DFT results

DFT-r2SCAN gives MgZnO2 (space group 26, Pmc2₁) with an W concentration of 6.6×10²⁰ cm⁻³ on Mg sites (3.12% of them) (ordered-alloy crystal, periodically repeated neutral dopant, fixed undoped r2SCAN cell, mirror-only (m) site, no spin–orbit coupling) (remark: not checked against measurements; another form is close in energy, and other methods may prefer it) a calculated center of gravity of the majority-spin in-gap impurity band relative to the valence-band maximum of 2.23 eV, a calculated minimum energy E_min of the impurity-derived majority-spin gap states (vs. VBM) of 2.11 eV, a calculated highest energy of the dopant-induced gap band in the majority spin channel with respect to the VBM of 2.33 eV, an in-gap impurity band filling (majority spin) of 100 %, a degree of localisation on W of the majority-spin impurity band in the gap of 64 % and a contribution of the atoms neighboring W to the majority-spin in-gap impurity band of 19 %.
LAK on r²SCAN geometries predicts that V-doped InGaZnO4 (R3m, 11.1% of Zn sites substituted, 1.4×10²¹ cm⁻³) (layered Ga/Zn ordering, periodically repeated neutral impurities, r2SCAN lattice of the pure host crystal, spin-orbit coupling not included) (remark: not checked against measurements) has a calculated center of gravity of the majority-spin in-gap impurity band relative to the valence-band maximum of 1.93 eV, a calculated minimum energy E_min of the impurity-derived majority-spin gap states (vs. VBM) of 1.92 eV, a calculated highest energy of the dopant-induced gap band in the majority spin channel with respect to the VBM of 1.94 eV, an in-gap impurity band filling (majority spin) of 100 %, a degree of localisation on V of the majority-spin impurity band in the gap of 83 % and a contribution of the atoms neighboring V to the majority-spin in-gap impurity band of 10 %.
TASK on r²SCAN geometries predicts that AlAs (space group F-43m) doped with 3.4×10²⁰ cm⁻³ O occupying 1.56% of the As sublattice (neutral impurities periodically arranged on sites of 3m symmetry, undoped crystal's r2SCAN cell dimensions, no spin-orbit interaction) (remark: not checked against measurements) has a calculated center of gravity of the majority-spin in-gap impurity band relative to the valence-band maximum of 1.10 eV, a calculated minimum energy E_min of the impurity-derived majority-spin gap states (vs. VBM) of 0.96 eV, a calculated highest energy of the dopant-induced gap band in the majority spin channel with respect to the VBM of 1.14 eV, an in-gap impurity band filling (majority spin) of 100 %, a degree of localisation on O of the majority-spin impurity band in the gap of 12 % and a contribution of the atoms neighboring O to the majority-spin in-gap impurity band of 37 %.
TASK on r²SCAN geometries predicts that SiGe (F-43m) with 6.25% of the Si atoms replaced by Mn (1.5×10²¹ cm⁻³) (ordered alloy supercell, periodic charge-neutral doping, pristine r2SCAN lattice constants, SOC not included) (remark: not checked against measurements; its carriers are neither clearly free nor bound; the valence band edge is ill-defined) has a calculated center of gravity of the majority-spin in-gap impurity band relative to the valence-band maximum of 0.18 eV, a calculated minimum energy E_min of the impurity-derived majority-spin gap states (vs. VBM) of -0.20 eV, a calculated highest energy of the dopant-induced gap band in the majority spin channel with respect to the VBM of 0.76 eV, an in-gap impurity band filling (majority spin) of 10 %, a degree of localisation on Mn of the majority-spin impurity band in the gap of 20 % and a contribution of the atoms neighboring Mn to the majority-spin in-gap impurity band of 35 %.
TASK on r²SCAN geometries predicts that InGaZnO4 (R3m) with W on 4% of the Ga sites (4.9×10²⁰ cm⁻³) (crystal with Ga and Zn in separate layers, periodic array of neutral dopants, at the undoped r2SCAN lattice, site symmetry 3m, no spin-orbit coupling) (remark: not checked against measurements; another form is close in energy, and other methods may prefer it) has a calculated center of gravity of the majority-spin in-gap impurity band relative to the valence-band maximum of 2.30 eV, a calculated minimum energy E_min of the impurity-derived majority-spin gap states (vs. VBM) of 2.30 eV, a calculated highest energy of the dopant-induced gap band in the majority spin channel with respect to the VBM of 2.31 eV, an in-gap impurity band filling (majority spin) of 100 %, a degree of localisation on W of the majority-spin impurity band in the gap of 71 % and a contribution of the atoms neighboring W to the majority-spin in-gap impurity band of 20 %.
LAK on r²SCAN geometries gives AlP (space group F-43m) doped with 3.8×10²⁰ cm⁻³ Ge occupying 1.56% of the P sublattice (neutral impurities periodically arranged on sites of 3m symmetry, undoped crystal's r2SCAN cell dimensions, no spin-orbit interaction) (remark: not checked against measurements; another form is close in energy, and other methods may prefer it; the valence band edge is ill-defined) a calculated center of gravity of the majority-spin in-gap impurity band relative to the valence-band maximum of 0.11 eV, a calculated minimum energy E_min of the impurity-derived majority-spin gap states (vs. VBM) of -0.01 eV, a calculated highest energy of the dopant-induced gap band in the majority spin channel with respect to the VBM of 0.23 eV, an in-gap impurity band filling (majority spin) of 100 %, a degree of localisation on Ge of the majority-spin impurity band in the gap of 24 % and a contribution of the atoms neighboring Ge to the majority-spin in-gap impurity band of 12 %.